YSbS3, nanosheet by PBEsol -> average nearest-neighbor distance 2.601 Å, z_max − z_min of the atomic positions 6.764 Å, length of lattice vector a 3.739 Å, unit-cell edge length b 14.56 Å, mean distance between the yttrium site and the 3 closest atoms 2.603 Å
ordered AgCoAl0.5Ga0.5O3 [Pmm2] by PBE (remark: not the ground state) -> N(E) within ~0.4 eV of E_F 0.348 states/eV per atom, spin polarization near the Fermi level -89.80 %, largest on-site spin moment 2.381 μ_B